First-principles data

When SnSi4Ge5 (space group Cm) is calculated with DFT-PBEsol, the minimum distance from Ge to its nearest neighbors is 2.392 Å and the maximum first-shell bond length around germanium is 2.623 Å.
When monoclinic Li2CoGeO4 (space group P2/m, no. 10) is calculated with DFT-PBEsol, the minimum distance from Ge to its nearest neighbors is 1.876 Å and the maximum first-shell bond length around germanium is 1.960 Å.